DFT results

According to DFT (r2SCAN), the (10-1) surface of Th3IrTe2 (C2/m) (remark: on (10−1), O next to Th, H to Ir and Th) has a dissociation barrier of adsorbed H2O (r2SCAN) of 0.09 eV, an adsorption energy ΔE_ads of H2O dissociated into neighboring fragments, calculated with r2SCAN of -2.82 eV and a r2SCAN transition-state energy for H2O dissociation of -0.941 eV.
At the DFT (r2SCAN) level, Gd2NBr3 (P-1) (remark: the magnetic order is undecided) shows a net magnetic moment μ of 0.00 μB/atom.
According to DFT (r2SCAN), a (10-12)-oriented surface of BaSi3O4 (P-62c) (remark: perhaps lowered by a distortion) has a specific surface energy of 0.10 J/m².
According to DFT (r2SCAN), a (11-2)-oriented surface of Fe4Ir3 (C2/m) has an electron work function of 4.95 eV.
At the DFT (r2SCAN) level, In2MoO6 (P4_2/mnm) shows a net magnetic moment μ of 0.00 μB/atom.
According to r2SCAN+rVV10, Sr5Ge2Bi (I4/mcm) (remark: the magnetic order is undecided) has a net magnetic moment μ of 0.12 μB/atom.
According to DFT (r2SCAN), a S interstitial defect (S_i) in In2AlN3 (Cmc2_1) has an Eb of one added S atom of -3.45 eV, a volume change on inserting one S atom of 19.8 Å3 and a ΔM_tot of the cell on adding one S atom of 0.00 μB.
At the DFT (r2SCAN) level, Ti3Tc2Al (P-3m1) shows an atomic volume of 15.1 Å³ per atom.
At the r2SCAN0 level, Zn8Ti7TaF48 (R-3) (remark: the magnetic order is undecided) shows a net magnetic moment μ of 0.02 μB/atom.
At the DFT (r2SCAN) level, BaRh2Ge2 (I4/mmm) shows a theoretical density of 7.58 g cm⁻³, an energy above the convex hull of competing phases of -102 meV atom⁻¹, a cohesion energy of 4.96 eV atom⁻¹ and a DOS at EF of 0.22 per eV per atom.
According to DFT (r2SCAN), chalcopyrite AgGaSe2 (gap: HSE06, wavelength: 589, thickness: 500) has a computed Kane energy EP of the lowest direct interband transition of 2.69 eV.
At the DFT (r2SCAN) level, ZrCuP2 (P4/nmm) shows a shear modulus of elasticity of 69 GPa and an elastic modulus (E) of 178 GPa.
According to HSE06 with spin-orbit coupling where it matters, averaged at 300 K, over all directions, CuAu-I ordered InGaAs2 (P-4m2) has an average effective mass of holes with the HSE06 hybrid functional of 0.32 m_e.
At the DFT (PBEsol) level, a (001)-oriented surface of V2Pt3 (I4/mmm) shows an electron work function of 4.80 eV.
At the DFT (r2SCAN) level, a neutral Pd vacancy defect (Vac_Pd) in Sr2PdIn3 (Cm) (Pd-rich) shows a defect formation energy of 1.67 eV.
At the r2SCANh level, Er3Cu3Sb4 (I-43d) (remark: 4f moments left out) shows a net magnetic moment μ of 0.00 μB/atom.
At the DFT (r2SCAN) level, a (211)-oriented surface of Ca2MnSi2O7 (P-42_1m) shows a specific surface energy of 1.04 J/m².
At the the study of adsorption in HSE06 (starting from r2SCAN's structures) level, a (001)-oriented surface of Hf4BN2 (C2/m) shows an adsorption energy E_ads of H at the HSE06 level of -1.483 eV.
According to DFT (r2SCAN), a (130)-oriented surface of Y3Pd2In3 (Cmcm) has an electron work function of 3.64 eV.
At the DFT (r2SCAN) level, a (110)-oriented surface of Al2SiSe (I-42d) shows a specific surface energy of 0.78 J/m².
According to r2SCAN+rVV10, Hg3Te2Se (Cc) has a theoretical density of 7.91 g cm⁻³, an energy above the convex hull of competing phases of 13 meV atom⁻¹, a cohesion energy of 1.84 eV atom⁻¹ and a DOS at EF of 0.01 per eV per atom.
According to r2SCAN+rVV10, Li2TeCl6 (P321) has a net magnetic moment μ of 0.00 μB/atom.
At the DFT (r2SCAN) level, Ti4SiN3 (P6_3/mmc) shows a r2SCAN full-QHA average linear CTE at 300 K of 7.8 ppm/K and a degree of cancellation of the positive thermal expansivity contribution by negative-γ phonon modes at T = 300 K (r2SCAN meta-GGA) of 0.00 %.
At the DFT (r2SCAN) level, MAB phase Mn2AlB2 (Cmmm) shows a theoretical density of 5.49 g cm⁻³, a cohesion energy of 4.88 eV atom⁻¹ and a DOS at EF of 0.355 per eV per atom.
At the DFT (r2SCAN) level, Y2Ni2Au (Cmmm) shows a net magnetic moment μ of 0.00 μB/atom.
At the DFT (r2SCAN) level, C1b MnPtSb shows an elongation of the equilibrium crystal shape of 1, a flatness of the minimum-surface-energy crystal shape of 1, a weighted surface energy of the Wulff shape of 1.143 J/m², an energy of formation of a 5 nm nanocrystal of -0.430 eV atom⁻¹ and an equilibrium crystal shape (ECS) sphericity Ψ of 0.97.
At the r2SCANh level, LaIrO4 (P2_1/c) shows a maximum local magnetic moment of 0.81 μB, a Js of 0.00 T and an energy of the lowest non-ferromagnetic order relative to the ferromagnetic state of -17 meV per magnetic atom.
According to DFT (r2SCAN), SrNiIn4 (Cmcm) has a shear modulus of elasticity of 32 GPa and an elastic modulus (E) of 81 GPa.
At the DFT (r2SCAN) level, Y3Ni (Pnma) shows a formation energy per atom of -0.20 eV atom⁻¹.
At the DFT (r2SCAN) level, a (010)-oriented surface of TiNb2C3 (Immm) shows a r²SCAN adsorption energy of H of 0.07 eV.
According to DFT (r2SCAN), a (121)-oriented surface of Al4Si (I4/m) has a r²SCAN adsorption energy of O of -2.025 eV.
According to r2SCANh, Lu7InTa8O32 (C2) has a computed Eg of 5.60 eV.